Calculated properties

| crystal | symmetry | system | method | calculated bandgap [eV] | measured |
|---|---|---|---|---|---|
| monoclinic strontium palladium phosphide (SrPdP6) | C2/m | - | GGA-PBEsol | 0.17 | - |
| monoclinic NiCoCr6Nb2Ti2 | P2/m | - | SCAN+rVV10 | 0.00 | - |
| tetragonal YCr2Ga2 intermetallic | I4/mmm | - | PBEsol+DMFT | 0.00 | - |
| ilmenite CdSnO3 | R-3 | -1.2% uniaxial strain along [1-100] | GW (G0W0@HSE06) | 3.13 | unstrained CdSnO3 (ilmenite, R-3): band gap 3.07 eV |
| trigonal Ga2InTeSe2 | P3m1 | at a pressure of 1.5 GPa | HSE06+D3 | 0.91 | - |
| Nb2Mn2FeAl | Cmcm | - | HSE06 hybrid DFT | 0.00 | - |
| trigonal PbSrK2Si2O7 | P3 | lattice fixed to that of K2SrPbGe2O7 | GGA-PBEsol | 3.31 | - |
| A15 Nb3Si | - | +2.4% [001] uniaxial strain | GGA-PBEsol | 0.00 | unstrained Nb3Si (A15, Pm-3n): band gap 0 eV (a metal, no gap) |